Simulation summary

Sc-Pd-Al-Ga compound ScPd₄AlGa₂ in P4/mmm, #123 by DFT-PBEsol → min. optical phonon freq. at Γ (imag. as negative) 71.38 1/cm
TaV₂MoO₆ (tantalum vanadium molybdenum oxide) in R3, #146, under an applied pressure of 5 GPa by DFT-PBEsol (remark: doubtful: it relaxed to a cell whose proportions differ from the given one's by over 8%) → atomic volume 10.1 Å^3/atom
La-Zn-Ga compound La₂ZnGa in Pmm2, #25 by hybrid DFT (HSE06) → calculated electronic band gap 0.00 eV
Sc5P4As in Immm by SevenNet-l3i5 (machine-learned potential) → formation enthalpy -1.48 eV/atom
C₂SeSnZr₄ in P-6m2, #187 by DFT-PBEsol → resistivity ρ at 300 K 27.5 uOhm cm
Ti-Nb-Ru-Ga compound TiNbRu₃Ga in Amm2, #38, -3% strain applied along the [001] axis by DFT (r2SCAN) (remark: without LO-TO splitting) → highest-frequency Γ mode without LO–TO splitting 293 1/cm
K₂Na₂PbO₄ (potassium sodium lead oxide) in C2/m, #12 by DFT (r2SCAN) (remark: doubtful) → directionally averaged hole effective mass (harmonic mean) 2.302 m₀
Ba₂CaO₅Si in P-42m, #111 by DFT-PBEsol → CBM effective mass 0.41 m₀
ZrHfN₂ (zirconium hafnium nitride) in Pmma, #51 by DFT (r2SCAN) → formation enthalpy -1.88 eV/atom
Nb₂HgCl₆ (niobium mercury chloride) in C2/m, #12 by r2SCAN+D3(BJ) (remark: without LO-TO splitting) → highest-frequency Γ mode without LO–TO splitting 377 1/cm
Zr-Rh-Pd-Au compound ZrRhPdAu in Pmmm, #47, -1.6% strain applied along the [010] axis by DFT-PBEsol → min. optical phonon freq. at Γ (imag. as negative) 118.8 1/cm
Ti-V compound Ti₅V₃ in P4/mmm, #123 by DFT (LDA) → calculated electronic band gap 0.00 eV
BeCuP in F-43m by PBEsol+D3(BJ) → CBM effective mass 0.43 m₀
MoO₈PbSrW in I-4, #82 by hybrid DFT (HSE06) → formation enthalpy -2.23 eV/atom
Ta-Pd compound TaPd₅ in Cmmm, #65 by rev-vdW-DF2 → near-Fermi-level density of states (DOS, window half-width ≈ 0.2 eV) 0.529 states/eV per atom
NaInSnF₆ (sodium indium tin fluoride) in P312, #149, ε_biax = +0.5% in the (0001) plane by DFT (r2SCAN) (remark: without LO-TO splitting) → highest-frequency Γ mode without LO–TO splitting 544 1/cm